Calculated properties

With r2SCAN+rVV10//rev-vdW-DF2, we obtain for B2* → 2 B* on Rh(111) (remark: the same calculation in rev-vdW-DF2 missed its lab check; the slab's lower magnetic state isn't used) an activation barrier from the adsorbed reactant of 0.61 eV.
Calculations on the reaction B-O + HF → B-F + H-O of one molecule with one B-O bond in borosilicate glass with a 4:15 molar ratio of boron to silicon (model composition Si30B8O72) (for one 1.37 Å B–O bond chosen for a low-energy transition state, attacked B bonded to 3 O, leaving O bonded to 1 B and 1 Si with a bond angle of 125°) with rev-vdW-DF2 on r2SCAN+rVV10 geometries (remark: the same calculation in r2SCAN+rVV10 missed its lab check on reaction energies; the glass is a bond-switching model; the attacked bond doesn't fully break) yield a reaction energy (from the free gas and the empty glass, negative if favourable) of -0.37 eV.
With PBEsol, we obtain for tetragonal V2H (I41/amd) (DFT-r2SCAN optimised crystal structure) a mean Fermi velocity of 4.05 ×10⁵ m/s.
Calculations on atomic O adsorbed on bare tetragonal SrTiO3(001), SrO-ended (coverage 0.83 per nm²) with HSE06-D3//r2SCAN+rVV10 (remark: not checked against measurements; the real surface's reconstruction is left out) yield an adsorption energy (negative if bound) of -2.84 eV and an adsorption energy (against half a free O2 molecule) of -0.13 eV.
With HSE06, we obtain for a vacancy of O in HfZrO4 (Pc) (polar orthorhombic phase, Hf and Zr in alternate (001) planes, charge -1, spin 1/2, on the O site with 2 Hf and 2 Zr at a mean 2.19 Å, about C1 symmetry, nucleus: Zr with 6 O at 2.10 to 2.42 Å, with the most spin) (remark: hardly checked against measurements for such a metal; much of the isotropic part may be the PAW potential's error; the isotropic part is numerically unsure by about 3 MHz; the orbital term is left out, and may be large; the isotropic part lacks core polarization) an isotropic ⁹¹Zr hyperfine coupling a of 36.4 MHz.
With r2SCAN ΔSCF, we obtain for Au on Si's site next to Sn on Si's site in diamond cubic Si (Fd-3m) (charge -1, atom: Si with 3 Si at 2.33 to 2.34 Å and 1 Au at 2.36 Å, 2.4 Å from the defect) (remark: such values missed their lab check; one k-point can split like atoms by about 0.3 eV; the frozen core may make Si's shifts 10 to 20% too large) a core-level Si 2p binding-energy shift (relative to the perfect crystal) of -0.94 eV, an initial-state part of the Si 2p shift (relative to the perfect crystal) of -0.88 eV and a final-state (screening) part of the Si 2p shift (relative to the perfect crystal) of -0.06 eV.
Calculations on randomly distributed substitutional N on C sites in cubic TaC (Fm-3m) (6% of C sites, equivalent to 2.9 per 100 total lattice sites, no thermal vibrations, isotropic average) with PBEsol + Kubo-Greenwood (remark: not checked against measurements; the extrapolation to zero broadening is over 20% unsure) yield a residual resistivity of 7.8 μΩ cm and a residual resistivity per defect concentration of 2.7 μΩ cm per % of sites.
With r2SCAN, we obtain for P21/c ZrO2 with 6.25% of the cations replaced by Ca, charge-balanced by O vacancies at 3.12% site concentration (epitaxially strained to the (111) plane of the polar phase at +2% biaxial strain, in its own lowest-energy orientation, single Zr30Ca2O62 SQS) (remark: not checked against measurements) a shortest edge of the pseudocubic cell of 5.027 Å, a middle edge of the pseudocubic cell of 5.174 Å and a longest edge of the pseudocubic cell of 5.347 Å.
With ωB97M-V/SMD//B3LYP-D4, we obtain for the first transition state in the aqueous cleavage of the Si-O bond of Si(OH)2-O in the ring Si(OH)2O(SiH2O)3 (a cluster model of SiO2) by water (helped by H3PO4) (3 further explicit waters, etchant at 1 mol/L, associative path; at this point: Si-O forms and H transfer) a Si-O Wiberg bond order (bond to the leaving group) of 0.51, an intrinsic atomic orbital charge on the central Si of 1.86 e, an intrinsic atomic orbital charge on the leaving O of -0.99 e and a Si-O Wiberg bond order (forming bond) of 0.48.
With transition-state theory on r2SCAN+rVV10 with PBEsol's prefactor, we obtain for a single adatom of Ru at a step of type A (square microfacet) on Ru(0001), its edge row having Mg in every third site (remark: this method missed its lab check on barriers; the adatom is metastable, as it's lower once it enters or rearranges the surface; the program warned about an electronic state; the slab's magnetism may be an artefact; the added element's arrangement is assumed) a rate per path of hopping on the terrace (25 °C) of 16 s⁻¹, a rate per path of hopping on the terrace (100 °C) of 3000 s⁻¹, a rate per path of hopping on the terrace (250 °C) of 1.2e+06 s⁻¹ and a rate per path of hopping on the terrace (400 °C) of 3.2e+07 s⁻¹.
With ωB97M-V/SMD//B3LYP-D4, we obtain for the second transition state in the aqueous oxidation of the Si-Si bond of Si(OH)3-SiH3 (a cluster model of silicon) by peracetic acid with HF (3 further explicit waters, etchant at 1 mol/L, its parts already together, multistep oxidation; at this point: Si-O forms, Si-Si breaks, O-O breaks and H transfer) a Si-Si Wiberg bond order (bond to the leaving group) of 0.72, an intrinsic atomic orbital charge on the central Si of 1.59 e and an intrinsic atomic orbital charge on the leaving Si of 0.28 e.
With harmonic transition-state theory on optB88-vdW//rev-vdW-DF2, we obtain for the reaction Ti(N(CH3)2)2(NH2)Cl2* → Ti(N(CH3)2)2Cl2* + NH2* on N/Ti-terminated TiN(100) (remark: the same calculation in rev-vdW-DF2 missed its lab check on barriers) a log10 of the forward rate constant in s⁻¹ (200 °C) of 1.1, a log10 of the forward rate constant in s⁻¹ (300 °C) of 3.2, a log10 of the forward rate constant in s⁻¹ (400 °C) of 4.7 and a log10 of the backward rate constant in s⁻¹ (300 °C, per site at unit coverages) of 5.4.
With r2SCAN+rVV10, we obtain for Si(OEt)4 adsorbed on bare α-Al2O3(0001) (coverage 0.73 × 10¹⁴ cm⁻², molecular state) (remark: not checked against measurements) an adsorption energy (negative if bound) of -2.50 eV.
Calculations on the dissociation of AsCl2Br into AsClBr and Cl in the gas phase with CCSD(T)//ωB97X-D3(BJ) (remark: not checked against measurements) yield a bond dissociation energy at 0 K of 3.08 eV.
With PBEsol, we obtain for (Ga, Nb) co-doped monoclinic ZrO2 (P21/c) with 12.5% Ga and 12.5% Nb on the cation sites (zero external stress, random alloy modelled by one Zr24Ga4Nb4O64 SQS) (remark: not checked against measurements) a shortest edge of the pseudocubic cell of 5.077 Å, a middle edge of the pseudocubic cell of 5.120 Å and a longest edge of the pseudocubic cell of 5.304 Å.
With rev-vdW-DF2, we obtain for atomic Al adsorbed on Al/Sc-terminated Al3Sc(111) precovered with 16.4 Al per nm² (simulation cell of 1.16 nm² in the surface plane) (remark: the surface itself rearranges; the layer rearranges into a lower form than its reference; an adsorbed state may be short-lived) a shortest bond from adsorbate Al to surface Al of 2.67 Å.
Calculations on an O atom (bonded to 1 In, 1 Ga and 1 Zn; 3.39 Å from the defect) at interstitial H (charge -1; as H on metal; nearest metals Ga at 1.6 Å, Zn at 1.8 Å, Zn at 2.9 Å, Ga at 3.1 Å and Zn at 3.5 Å) in amorphous InGaZnO4 with r2SCAN (remark: such values missed their lab check; a learned potential made the glass; usually not the lowest form at this charge; includes a lasting rearrangement of the glass) yield a quadrupole coupling C_Q of ¹⁷O of 5.82 MHz and a field-gradient asymmetry η of 0.30.
Calculations on the gas-phase reaction CrI3 → CrI2 + I with ωB97M-V//PBE0-D3(BJ) yield a bond dissociation enthalpy at 298 K of 121.7 kJ/mol, a Gibbs energy of reaction at 298 K and 1 bar of 83 kJ/mol, a Gibbs energy of reaction at 500 K and 1 bar of 54 kJ/mol and a Gibbs energy of reaction at 700 K and 1 bar of 26 kJ/mol.
Calculations on Li/Hf co-substituted wurtzite GaN with cation-site fractions of 12.5% Li and 25% Hf (zero external stress, random alloy modelled by one Ga30Hf12Li6N48 SQS) with HSE06 (remark: not checked against measurements) yield a longitudinal sound speed along c at open circuit of 5.41 km/s.
Calculations on gaseous Pd(allyl)(NH2) (name: (allyl)(amido)palladium) with binary-encounter-Bethe (BEB) theory on Hartree-Fock orbitals with an ωB97M-V threshold (remark: not checked against measurements; Hartree-Fock's electronic state may differ from DFT's) yield an electron-impact ionization rate coefficient (Maxwellian electrons, kT = 2 eV) of 6.5e-16 m³/s, an electron-impact ionization rate coefficient (Maxwellian electrons, kT = 3 eV) of 4.1e-15 m³/s, an electron-impact ionization rate coefficient (Maxwellian electrons, kT = 5 eV) of 2.2e-14 m³/s and an electron-impact ionization rate coefficient (Maxwellian electrons, kT = 10 eV) of 1.1e-13 m³/s.
With PBEsol, we obtain for F on O's site in a stack of amorphous SiO2 between Pt(111) electrodes (interface #1, 2.2 Å from the electrode's outermost atomic layer, first shell of 2 Pt and 1 Si, 9.9×10¹³/cm²) (remark: one site in one model; includes a wider rearrangement of the stack; only its sign was checked against measurements) a shift of the electron barrier (positive if the effective work function rises) of -0.13 eV.
With transition-state theory on rev-vdW-DF2//r2SCAN+rVV10, we obtain for tetrakis(dimethylamido)zirconium adsorbed on a full inhibitor layer of butanethiol (bound by BuSH → C4H9S* + ½ H2; 6.1 per nm²) on clean Cu(111) surface (A = 1.48 nm², P = 10 Pa) (remark: not checked against measurements; with estimated vibrations) a log10 of the equilibrium fractional coverage by the intact molecule, ignoring reactions (250 °C) of -11.8.
With r2SCAN+rVV10//rev-vdW-DF2, we obtain for the reaction Rh(CH2CHCH2)2(CH2CCH2)* → Rh(CH2CHCH2)2* + CH2CCH2* on Si-terminated MnP-type RhSi(011) (axes b < a < c) (remark: this method puts whole depositions too far uphill) a reaction energy (each species adsorbed separately) of -0.68 eV.
With HISS, we obtain for a Ru substitutional on Al in wurtzite AlN (spin magnetic moments of 1 and 2 μB in charge states 0 and -1, respectively) (remark: the spin is unsure; such values missed their lab check) a vertical emission energy if radiative (electron capture at charge 0) of 2.00 eV, a vertical photoionization energy (electron release from charge -1) of 3.59 eV, a vertical emission energy if radiative (hole capture at charge -1) of 3.02 eV and a vertical photoionization energy (hole release from charge 0) of 4.62 eV.